Computed values

tetragonal HfPtNiZn intermetallic (I-4m2); GGA-PBEsol; density of states within about 0.4 eV of the Fermi energy 0.486 states/eV per atom
rhombohedral Mn2ZnC (manganese zinc carbide) (R-3m); GGA-PBEsol; density of states within about 0.4 eV of the Fermi energy 0.698 states/eV per atom; electron spin polarization in an energy window around EF 4.72 %; largest local spin magnetic moment μ_spin 1.833 μ_B
orthorhombic HfTiBi intermetallic (Pnma), neutral Bi vacancy, simulation box of 24 atoms; AM05; density of states within about 0.4 eV of the Fermi energy 0.942 states/eV per atom
tetragonal TiLaPO (P4/nmm), Zr substitutional on La, 1 out of 8; r²SCAN; density of states within about 0.4 eV of the Fermi energy 0.478 states/eV per atom
cubic RuPdSb (ruthenium palladium antimonide) (F-43m); MS-B86bl; density of states within about 0.4 eV of the Fermi energy 0.583 states/eV per atom
tetragonal Pt7CaSb2P2 (I4/mmm); mBEEF (remark: doubtful: the average over energy may be far from the value at the Fermi level itself, and can even change the other way); density of states within about 0.4 eV of the Fermi energy 0.349 states/eV per atom
orthorhombic Pt3Au intermetallic (Cmmm), Ag substitutional on Au, 1 out of 8; mTASK; density of states within about 0.4 eV of the Fermi energy 1.026 states/eV per atom
hexagonal Zr3C2Si (P63/mmc), neutral O interstitial defect, simulation box of 36 atoms; r²SCAN; density of states within about 0.4 eV of the Fermi energy 0.274 states/eV per atom
monoclinic PdAu intermetallic (C2/m), neutral O interstitial defect, simulation box of 36 atoms; r²SCAN; density of states within about 0.4 eV of the Fermi energy 0.710 states/eV per atom
TiPd14Sn (P4/mmm), neutral Pd vacancy (site 4 of 5), 32-atom cell; optPBE-vdW; density of states within about 0.4 eV of the Fermi energy 0.984 states/eV per atom
trigonal Zr6FeBi2 intermetallic (P31m); HSE06; density of states within about 0.4 eV of the Fermi energy 0.662 states/eV per atom
orthorhombic Ta5Si3 (pentatantalum trisilicide) (Fmmm), Sn substitutional on Si (site 1 of 3), 1 out of 12; AM05; density of states within about 0.4 eV of the Fermi energy 0.367 states/eV per atom
Ti3Sn (Pm-3m), Ba substituting for Ti, 1 in 24; GGA-PBEsol; density of states within about 0.4 eV of the Fermi energy 1.397 states/eV per atom
CaF2-type platinum dialuminide; M06-SX; density of states within about 0.4 eV of the Fermi energy 0.281 states/eV per atom
tetragonal Ti2TaGe (titanium tantalum germanide) (P4/mmm); MS0; density of states within about 0.4 eV of the Fermi energy 0.799 states/eV per atom
tetragonal CeCd3 intermetallic (I4/mmm); PBEsol+SOC; density of states within about 0.4 eV of the Fermi energy 2.139 states/eV per atom; largest local spin magnetic moment μ_spin 0.693 μ_B; largest single-atom μ_orb (magnitude) 0.784 μ_B
orthorhombic MoRu2Co intermetallic (Pmm2); r²SCAN; density of states within about 0.4 eV of the Fermi energy 0.844 states/eV per atom
triclinic La2Y3ScTe6 (lanthanum yttrium scandium telluride) (P-1); r²SCAN+SOC; density of states within about 0.4 eV of the Fermi energy 0.685 states/eV per atom
CaPdIn (P31m), neutral H interstitial, 27-atom cell; r²SCAN+SOC; density of states within about 0.4 eV of the Fermi energy 0.482 states/eV per atom
MoNi2Si2 (P4/mbm), Zn substituting for Si, 1 in 12; GGA-PBEsol; density of states within about 0.4 eV of the Fermi energy 0.476 states/eV per atom
monoclinic Ru4NiAl2Ge3 (ruthenium nickel aluminum germanide) (Cm); r²SCAN+rVV10; density of states within about 0.4 eV of the Fermi energy 0.372 states/eV per atom
hexagonal BaGa intermetallic (P63/mmc), neutral Ga vacancy, simulation box of 24 atoms; r²SCAN (remark: doubtful); density of states within about 0.4 eV of the Fermi energy 0.747 states/eV per atom
ZrOsAs (P31m), neutral Zr-on-Os antisite, 27-atom cell; MS-PBEl; density of states within about 0.4 eV of the Fermi energy 0.473 states/eV per atom
monoclinic Mo3TiS2Te6 (Pm); LDA; density of states within about 0.4 eV of the Fermi energy 0.416 states/eV per atom
tetragonal Ta4Al5 intermetallic (I4/mmm), neutral H interstitial defect, simulation box of 27 atoms; GAM; density of states within about 0.4 eV of the Fermi energy 0.418 states/eV per atom
tetragonal Sr2AgPd3Al4 intermetallic (P-4m2); optPBE-vdW; density of states within about 0.4 eV of the Fermi energy 0.522 states/eV per atom
AuIn (P63/mmc); GGA-PBEsol; density of states within about 0.4 eV of the Fermi energy 0.399 states/eV per atom
tetragonal Pt8Au intermetallic (I4/mmm); r²SCAN; density of states within about 0.4 eV of the Fermi energy 1.413 states/eV per atom
hexagonal YScB4 (yttrium scandium boride) (P6/mmm), Ca substitutional on Y, 1 out of 9; LDA; density of states within about 0.4 eV of the Fermi energy 0.321 states/eV per atom
monoclinic Ir3Pt intermetallic (C2/m), Ag substitutional on Pt, 1 out of 9; vdW-DF2; density of states within about 0.4 eV of the Fermi energy 1.081 states/eV per atom
Cr2Ta2C3 (P-1), neutral He interstitial, 35-atom cell; r²SCAN-L; density of states within about 0.4 eV of the Fermi energy 0.515 states/eV per atom
triclinic Y3Au7Ga4 intermetallic (P-1); MS0; density of states within about 0.4 eV of the Fermi energy 0.443 states/eV per atom